compound & case & method & remark & result \\
\hline
α-cristobalite SiO2(101) with 4.9 single silanols per nm² & reaction O-Si(OEt)3* → O-Si(OH)(OEt)2* + CH2=CH2 (alkene elimination; following O-H* + Si(OEt)4 → O-Si(OEt)3* + EtOH; the grafted Si is bonded to one O of the surface), 1.63 nm² cell & RPBE//r²SCAN+rVV10 & not checked against measurements & activation barrier 2.02 eV; reverse barrier (from the adsorbed products) 1.61 eV \\
Si(110) surface with Cl termination & reaction GeCl2(g) + Cl* → GeCl3* (insertion in a surface bond) at a surface Si atom, 1.25 nm² surface cell & rev-vdW-DF2//r²SCAN+rVV10 & not checked against measurements; includes the strain of a crowded layer & activation barrier (from the adsorbed state) 1.90 eV; transition-state energy (relative to the separated reactants) 1.50 eV; reverse barrier 1.11 eV; overall barrier (largest rise from any state to a later one) 1.90 eV \\